crystal; space group; case; theory; remark; result
Bi4SSe5; C2/m; -; LDA; -; frequency of the lowest Γ-point optical mode (negative values denote imaginary frequencies) 44.44 cm-1
hcp Ag; P6₃/mmc; Ge at a substitutional site (Ge_Ag), 1 in 36; LDA; doubtful: it includes the strain energy of another functional's geometry; energy of substitution -0.10 eV